With HSE06, we obtain for CrO5S (space group Pnma) a theoretical band gap of 1.6 eV.
Calculations on H12N6NiO4 (space group C2/m) with r²SCAN+U+rVV10 yield a theoretical band gap of 2.2 eV.
With r2SCAN, we obtain for Sr3CaN2Cl2 (space group Cm) a theoretical band gap of 2.3 eV.
Calculations on CrF6Mo (space group R-3) with GW (G₀W₀@r²SCAN) yield a theoretical band gap of 4.5 eV.
Calculations on MoO12Rb2U3 (space group C2/m) with HSE06 yield a theoretical band gap of 1.2 eV.
With HSE06, we obtain for C2EuN2O2 (space group R3c) a theoretical band gap of 2.2 eV.
Calculations on Na4PuS8Sc3 (space group R-3m) with HSE06 yield a theoretical band gap of 1.9 eV.
Calculations on Ba6Ca2RuIr3O18 (space group Cm) with HSE06 yield a theoretical band gap of 0.3 eV.
With r2SCAN, we obtain for Ca4PtCu (space group C2/c) a theoretical band gap of 0.0 eV.
With HSE06, we obtain for ordered Mg0.5Cd0.5Br2 (space group C2/m) a theoretical band gap of 4.3 eV.
With HSE06, we obtain for CoPdRh (space group Cmcm) a theoretical band gap of 0.0 eV.
Calculations on Ni4PdPt (space group Pmmm) with r2SCAN yield a theoretical band gap of 0.0 eV.
Calculations on K2Pb2S3 (space group I213) with HSE06 yield a theoretical band gap of 2.2 eV.
Calculations on As2CaRa (space group P-6m2) with HSE06 yield a theoretical band gap of 0.3 eV.
With r2SCAN, we obtain for Al3Ge2PdSc3 (space group P-62m) a theoretical band gap of 0.0 eV.
Calculations on F8LuNaZn2 (space group I422) with r2SCAN yield a theoretical band gap of 5.1 eV.
Calculations on AgCu7 (space group I4/mmm) with r2SCAN yield a theoretical band gap of 0.0 eV.
With HSE06, we obtain for Ba3La3ScSe8 (space group R-3m) a theoretical band gap of 0.0 eV.
Calculations on BaCsPTe4 (space group P21/m) with r²SCAN+rVV10 yield a theoretical band gap of 0.4 eV.
Calculations on trichloroethane (space group Pnma) with HSE06 yield a theoretical band gap of 6.1 eV.
Calculations on LaPd6Al4 (space group P-6m2) with r2SCAN yield a theoretical band gap of 0.0 eV.
With GW (G₀W₀@r²SCAN), we obtain for La2O6Se (space group C2/c) a theoretical band gap of 6.0 eV.
With r2SCAN, we obtain for La2Ni3Zn5 (space group P-4m2) a theoretical band gap of 0.0 eV.
With r2SCAN, we obtain for AlCu3Ti (space group Cmcm) a theoretical band gap of 0.0 eV.